Simulation summary

- Cs2BrI [P4/mmm]: MACE-MPA-0 (machine-learned potential) formation energy -1.76 eV/atom
- TiNb₂Hf₂C₅ [I4mm], external pressure of 4 GPa: DFT-PBEsol volume 11.1 Å³/atom
- Co₈IrTa₂Ti [Cm], (001) biaxial strain, ε∥ = +2%, ε⊥ = 0: DFT-PBE density of states within about 0.4 eV of the Fermi level 1.211 states/eV per atom, energy relative to the unstrained cell 16.93 meV/atom, mean in-plane stress, positive in tension 10.74 GPa
- PbF₄ [I4/mmm], using the SnF₄ cell parameters: DFT (LDA) theoretical smallest direct gap 1.971 eV
- Al₂Sc₅N₇ [R3̄m]: DFT-PBE lattice constant a 3.114 Å, lattice constant c 53.34 Å, density 4.191 g/cm³, mean distance to the nearest neighbour 2.193 Å
- ordered Ge₁.₅Si₁.₅N₄ [Pm]: HSE06@PBE theoretical smallest direct gap 4.970 eV
- Zn₂CdSe₃ [P6₃mc]: DFT-PBEsol (remark: doubtful: it includes the strain energy of another functional's geometry) energy relative to the P3m1 order with 33% unlike pairs 0.036 meV/atom
- Re₂S₄Cl₅ [P1]: r²SCAN+rVV10 net magnetic moment 0.09 μB/atom